Calculated properties

Q: What does DFT-r2SCAN give for vacancy-assisted Sn migration in TiB$_{2}$ (P6/mmm) (on the Ti sublattice, in a pair with one Ti vacancy)?
A: The Bader charge of Sn (in the lowest state) is 1.40 e, the magnetic moment of Sn (in the lowest state) is 0 μB, the relaxation volume (in the lowest state) is 4.5 Å³, the shortest Sn-B distance (in the lowest state) is 2.35 Å and the shortest Sn-Ti distance (in the lowest state) is 2.92 Å.

Q: What does DFT-r2SCAN give for vacancy-assisted Sn migration in MoC (P$\bar{6}$m2) (on the Mo sublattice, in a pair with one Mo vacancy)?
A: The Bader charge of Sn (in the lowest state) is 0.85 e, the magnetic moment of Sn (in the lowest state) is 0 μB, the relaxation volume (in the lowest state) is 0.4 Å³, the shortest Sn-C distance (in the lowest state) is 2.32 Å and the shortest Sn-Mo distance (in the lowest state) is 2.77 Å.

Task: estimate the DFT-r2SCAN result for Sn hopping between interstitial positions in IrO$_{2}$ (P4$_{2}$/mnm).
Answer: Bader charge of Sn (at the transition state) 2.23 e, magnetic moment of Sn (at the transition state) 0 μB, relaxation volume (at the transition state) 18.3 Å³, shortest Sn-O distance (at the transition state) 2.04 Å and shortest Sn-Ir distance (at the transition state) 2.49 Å

Q: What does DFT-r2SCAN give for an interstitial Sn atom in a-SiO$_{2}$ with an OH:Si ratio of 1:6 (charge state q = +2, lowest-energy site per supercell, averaged over supercells) (remark: the glass is a bond-switching model)?
A: The Bader charge of Sn is 1.59 e and the net spin moment is 0.0 μB.

Q: What does DFT-r2SCAN give for the point defect Sn$_{i}$ in Ta$_{2}$C (P$\bar{3}$m1)?
A: The Bader charge of Sn is -0.86 e, the magnetic moment of Sn is 0 μB, the relaxation volume is 24.3 Å³ and the shortest Sn-Ta distance is 2.45 Å.

Q: What does DFT-r2SCAN give for Sn at an Cu site in a-Cu$_{50}$Zr$_{50}$ (averaged over sites) (remark: a learned potential made the glass)?
A: The Bader charge of Sn is -1.05 e, the Bader volume of Sn is 24.1 Å³, the magnetic moment of Sn is 0 μB and the distance from Sn to its nearest atom is 2.57 Å.

Task: estimate the DFT-r2SCAN result for Sn on Ti's site in amorphous Ti38B25N37 (mean over sites) (remark: a learned potential made the glass).
Answer: Bader charge of Sn 0.82 e, Bader volume of Sn 18.2 Å³, magnetic moment of Sn 0 μB and distance from Sn to its nearest atom 2.17 Å

Task: estimate the DFT-r2SCAN result for the point defect Sn$_{Al}$ in Al$_{3}$Ru$_{2}$ (I4/mmm) (lowest-energy inequivalent site).
Answer: Bader charge of Sn 0.51 e, magnetic moment of Sn 0 μB, relaxation volume 6.5 Å³, shortest Sn-Ru distance 2.68 Å and shortest Sn-Al distance 2.84 Å